Compound  Symmetry  Theory  Remark  Result
F-43m GaSb(100)/P63/mmc MoTe2(0001), fit 2  -  r2SCAN+rVV10  -  work of separation (WoS) 0.307 J m-2; shortest nearest-neighbor distance across the interface 3.12 Å; interface dipole 0.212 eV
2D heterostructure TiNBr/HfNCl  -  r2SCAN+rVV10  -  binding energy per unit area 11.8 meV/Å²; separation between the two sheets 3.41 Å; interface dipole 0.0224 eV
Pmmn CuTe(001) on C2/c Nb2O5(001)  -  r2SCAN+rVV10 with HSE06 band edges  this method failed a lab check: a barrier's change between two metals on one substrate  Schottky barrier Φn 0.311 eV; Schottky barrier Φp 3.80 eV
La2HgO4  Pnma, No. 62  DFT (r2SCAN)  -  rigidity modulus 35 GPa; Young's modulus E 95 GPa